Simulation summary

Q: What does r2SCAN+U+rVV10 give for CoMn2S3 in I-42d?
A: The average volume per atom is 21 Å³ per atom.

Task: estimate the r2SCAN meta-GGA result for Ca3ScAlSb4 in Cmc21.
Answer: net spin moment 0.0 μB/atom